Computed values

rev-vdW-DF2 run on surface step CH₂C* + O* → CHC* + OH* on the (0001) face of ruthenium finished: C-H distance in the transition state (breaking bond) = 1.54 Å, H-O distance in the transition state (forming bond) = 1.14 Å, magnitude of the transition state's imaginary frequency (rigid slab) = 1214 cm-1, net Bader charge on the adsorbate in the transition state = -1.18 e, zero-point correction to the forward barrier = -0.17 eV